First-principles data

[HSE06] substitutional N on an O site with added F near the amorphous SiO2/amorphous InGaZnO4 interface, 3.0 angstroms inside the InGaZnO4 (amorphous) from interface 1 (remark: one site in one model; its depth differs with its charge): net spin polarization N↑ − N↓ in charge state +4 = 0.00 μ_B
[HSE06] an O vacancy with added NH near the interface of monoclinic HfO2(001) on amorphous SiO2, 0.2 Å into the monoclinic HfO2 from interface 1 (remark: one site in one model): net spin polarization N↑ − N↓ in charge state +2 = 0.00 μ_B
[HSE06] N_O substitutional defect near the SiO2/Al0.25Ga0.75N interface, polar-face model, a-SiO2, 5.6 Å from interface 1 on metal-polar Al0.25Ga0.75N(0001), site with 2 Si neighbours (remark: one site in one model): net spin polarization N↑ − N↓ in charge state -1 = 0.00 μ_B, nearest-neighbor distance of the N atom, to Si, charge state -1 = 1.626 angstrom, IAO charge of the N atom, charge state -1 = -1.23 e
[HSE06] Ga_i point defect near the interface of a-HfO2 on a-InGaZn4O7, d = 0.1 Å from interface 2 into a-HfO2, bonding: 5 O (q = +3), 5 O (q = +1) (remark: one site in one model): net spin polarization N↑ − N↓ in charge state +2 = 1 μ_B, nearest-neighbor distance of the Ga atom, to O, charge state +2 = 1.826 angstrom, IAO charge of the Ga atom, charge state +2 = 0.76 e, peak single-atom spin from Hirshfeld population analysis, on Ga, in the +2 charge state = 0.33 μ_B
[HSE06-D3(BJ) on r2SCAN+rVV10 geometries] one bromine atom on suspended defect-free monolayer 1H-WS2, at the landing position: total spin moment M_s = 1 μ_B, theoretical band gap at Γ for a periodic sheet of 81 atoms = 1.28 eV
[HSE06] Ga_As defect near the HfO2-on-GaAs(110) interface, 3.1 Å into the GaAs from interface 1, the upper (110) face of GaAs against HfO2, site bonded to 4 Ga (remark: one site in one model): net spin polarization N↑ − N↓ in charge state -1 = 1 μ_B, length of the shortest bond formed by the Ga atom, with Ga, in the -1 charge state = 2.403 angstrom, IAO charge of the Ga atom, charge state -1 = -0.28 e, peak single-atom spin from Hirshfeld population analysis, on Ga, in the -1 charge state = 0.24 μ_B
[HSE06] Ni on Si's site near the interface of pseudomorphic Si0.75Ge0.25 on Si(001), 1.9 Å from interface 1 into the Si, bonded to 4 Si atoms (remark: one site in one model): net spin polarization N↑ − N↓ in charge state -1 = 1 μ_B, nearest-neighbor distance of the Ni atom, to Si, charge state -1 = 2.222 angstrom, IAO charge of the Ni atom, charge state -1 = 0.47 e, peak single-atom spin from Hirshfeld population analysis, on Ni, in the -1 charge state = 0.59 μ_B
[HSE06] interstitial H near the interface of HfO2 on In-terminated InAs(001), 1.8 Å into the InAs from interface 1, the upper cation-terminated (001) face of InAs against HfO2, bonded to 1 O at charge +1, bonded to 1 In at charge -1 (remark: one site in one model): net spin polarization N↑ − N↓ in charge state -1 = 0.00 μ_B, nearest-neighbor distance of the H atom, to In, charge state -1 = 1.798 angstrom, IAO charge of the H atom, charge state -1 = -0.21 e
[HSE06] Fe on Ga's site with added H near the interface of amorphous HfO2 on amorphous InGaZnO4, 2.9 Å into the amorphous InGaZnO4 from interface 1 (remark: one site in one model): net spin polarization N↑ − N↓ in charge state +2 = 4 μ_B, peak single-atom spin from Hirshfeld population analysis, on Fe, in the +2 charge state = 3.42 μ_B
[HSE06] N vacancy near the interface of Si3N4 deposited on the polar faces of Al0.25Ga0.75N, Al0.25Ga0.75N side of interface 1 (metal face (0001), against Si3N4), 1.4 Å deep, coordinated by 4 Ga (remark: one site in one model): net spin polarization N↑ − N↓ in charge state +1 = 0.00 μ_B, smallest Ga-Ga interatomic distance across the vacant site (charge state +1) = 2.98 angstrom
[HSE06-D3(BJ) on r2SCAN+rVV10 geometries] one Ne atom on free-standing monolayer 1H-MoS2 with a double S vacancy spanning both faces at minimum separation, at the saddle point for passage through the sheet (remark: bonds of the sheet break open): total spin moment M_s = 2 μ_B, size of the largest atomic magnetic moment antiparallel to the main moment, integrated over its PAW sphere = 1.28 μ_B, maximum local moment magnitude, PAW-sphere integrated = 1.63 μ_B, theoretical band gap at Γ for a periodic sheet of 79 atoms = 1.01 eV
[HSE06] interstitial O near the interface of amorphous HfO2 on amorphous Al2O3, 3.1 Å into the amorphous HfO2 from interface 1, bonded to 2 Hf + 1 O at charge +2, bonded to 3 Hf at charge -2 (remark: one site in one model; the defect moves or rebonds away from this site): net spin polarization N↑ − N↓ in charge state -1 = 1 μ_B, nearest-neighbor distance of the O atom, to Hf, charge state -1 = 2.199 angstrom, IAO charge of the O atom, charge state -1 = -0.63 e, peak single-atom spin from Hirshfeld population analysis, on O, in the -1 charge state = 0.49 μ_B